| compound | theory | shortest interfacial contact distance [Å] | interface dipole [eV] |
|---|---|---|---|
| hexagonal AlTi₄N₃(0001)/monoclinic HfZrO₄(102) [ferroelectric hafnia (210)] interface | r²SCAN+rVV10 | 2.08 | 1.87 |